Calculated properties

Compound & System & Functional & Remark & Result \\
\hline
gaseous MoCp2(OH) & name: bis(cyclopentadienyl)(hydroxo)molybdenum & binary-encounter-Bethe (BEB) theory on Hartree-Fock orbitals with an ωB97M-V threshold & not checked against measurements; Hartree-Fock's electronic state may differ from DFT's & maximum total electron-impact ionization cross section 28.7 Å²; incident electron energy at maximum ionization cross section 75 eV \\
gaseous Si(CF3)Cl & name: chloro(trifluoromethyl)silicon & binary-encounter-Bethe (BEB) theory on Hartree-Fock orbitals with an ωB97M-V threshold & not checked against measurements & maximum total electron-impact ionization cross section 9.81 Å²; incident electron energy at maximum ionization cross section 90 eV \\
gaseous Si(SiCl3) & name: (trichlorosilyl)silicon & binary-encounter-Bethe (BEB) theory on Hartree-Fock orbitals with an ωB97M-V threshold & not checked against measurements & maximum total electron-impact ionization cross section 15.5 Å²; incident electron energy at maximum ionization cross section 64 eV \\
gaseous ZrCl2 & name: zirconium dichloride & binary-encounter-Bethe (BEB) theory on Hartree-Fock orbitals with an ωB97M-V threshold & not checked against measurements; its ionization threshold is unsure; Hartree-Fock's electronic state may differ from DFT's & maximum total electron-impact ionization cross section 11.1 Å²; incident electron energy at maximum ionization cross section 66 eV \\
gaseous SOF & name: fluorooxosulfur & binary-encounter-Bethe (BEB) theory on Hartree-Fock orbitals with an ωB97M-V threshold & not checked against measurements & maximum total electron-impact ionization cross section 4.88 Å²; incident electron energy at maximum ionization cross section 98 eV \\
gaseous Te(tBu)F & name: (tert-butyl)fluorotellurium & binary-encounter-Bethe (BEB) theory on Hartree-Fock orbitals with an ωB97M-V threshold & not checked against measurements & maximum total electron-impact ionization cross section 15.8 Å²; incident electron energy at maximum ionization cross section 74 eV \\
gaseous iPrCpH & name: 1-isopropylcyclopentadiene & binary-encounter-Bethe (BEB) theory on Hartree-Fock orbitals with an ωB97M-V threshold & - & maximum total electron-impact ionization cross section 18.9 Å² \\
gaseous MoFCl & name: chlorofluoromolybdenum & binary-encounter-Bethe (BEB) theory on Hartree-Fock orbitals with an ωB97M-V threshold & not checked against measurements; Hartree-Fock's electronic state may differ from DFT's & maximum total electron-impact ionization cross section 8.64 Å²; incident electron energy at maximum ionization cross section 80 eV \\
gaseous Si(vinyl)F2 & name: difluoro(vinyl)silicon & binary-encounter-Bethe (BEB) theory on Hartree-Fock orbitals with an ωB97M-V threshold & not checked against measurements & maximum total electron-impact ionization cross section 8.79 Å²; incident electron energy at maximum ionization cross section 87 eV \\
gaseous AlMe3(NCMe) & name: (acetonitrile)trimethylaluminium & binary-encounter-Bethe (BEB) theory on Hartree-Fock orbitals with an ωB97M-V threshold & not checked against measurements & maximum total electron-impact ionization cross section 19.1 Å²; incident electron energy at maximum ionization cross section 70 eV \\
gaseous Ru(C2Me2)(CO)3 & name: (2-butyne)tricarbonylruthenium & binary-encounter-Bethe (BEB) theory on Hartree-Fock orbitals with an ωB97M-V threshold & not checked against measurements; Hartree-Fock's electronic state may differ from DFT's & maximum total electron-impact ionization cross section 22.0 Å²; incident electron energy at maximum ionization cross section 84 eV \\
gaseous Co(CO)2(NO)(NH3) & name: amminedicarbonyl(nitrosyl)cobalt & binary-encounter-Bethe (BEB) theory on Hartree-Fock orbitals with an ωB97M-V threshold & not checked against measurements; its ionization threshold is unsure; Hartree-Fock's electronic state may differ from DFT's; spin-contaminated & maximum total electron-impact ionization cross section 13.2 Å²; incident electron energy at maximum ionization cross section 102 eV \\